{"compound": "W2MoZrTe8", "space_group": "Pm, #6", "method": "PBEsol", "remark": "doubtful: it includes the strain energy of another functional's geometry", "alloy formation enthalpy from the Pm parent compounds ZrMo3Te8 and ZrW3Te8 [meV atom⁻¹]": 1.304}